First-principles data

Formula	Symmetry	Case	Method	Result
CaYHf8C3N7	R3m	(0001) surface	DFT-r2SCAN	adsorption energy of intact NH3 (r²SCAN) -1.03 eV
CdP2H	P2/c	-	DD-r²SCANH with spin-orbit coupling	theoretical bandgap energy 2.38 eV
Heusler Ni2TiIn	-	-	DFT-r2SCAN	ρ 8.33 g/cm^3; formation energy ΔEcp relative to the most competing phases 24 meV per atom; cohesive energy of the solid 4.45 eV/atom; N(EF) 0.87 per eV per atom
BaSrLaInO5	Pnma	(210) surface	DFT-r2SCAN	ionization potential (IP) 4.38 eV